Computed values

PbFeO(BO$_3$) in Pnma by r2SCAN => E$_{form}$ -1.91 eV/atom
K$_3$SmGa$_3$B$_{12}$S$_{12}$I in P6$_3$22 by r²SCAN, corrected for spin-orbit coupling => E$_{form}$ -0.93 eV/atom